DFT results

AK13 gives ordered Ba0.875Sr0.125O (P-6m2, hexagonal) a calculated band gap of 3.94 eV.
HSE predicts that NbAg3S2TeSe (Cm, monoclinic) (-2% isotropic strain within the (001) plane) has a calculated smallest valence-to-conduction band gap at the same k-point of 2.457 eV.
LDA gives Na2FrAsO4 (I-42m, tetragonal) (remark: without LO-TO splitting) a top zone-centre optical mode of 783 1/cm.
HSE predicts that ordered In0.5Ga0.5P0.5Sb0.5 (R3m, rhombohedral) (at the lattice parameters of InGaAsSb) has a calculated band gap of 0.00 eV.
r²SCAN gives Fe2CrCSn (P4/mmm, tetragonal) (+3% [001] uniaxial strain) a magnetic moment of 1.39 Bohr magnetons per atom.
MS1 predicts that Al3PdLa3Si2 (P-62m, hexagonal) has a ΔH_f of -0.71 eV atom⁻¹.
GGA-PBEsol predicts that MnCu (P4/mmm) has a D(E) averaged from about 0.4 eV below to about 0.4 eV above E_F of 0.728 states/eV per atom and a largest single-site spin moment (m_max) of 2.908 Bohr magnetons.
r²SCAN predicts that CrB-type YGe (Cmcm) (-3.6% uniaxial strain along [100]) (remark: doubtful) has an energy relative to the unstrained structure of 11.42 meV atom⁻¹.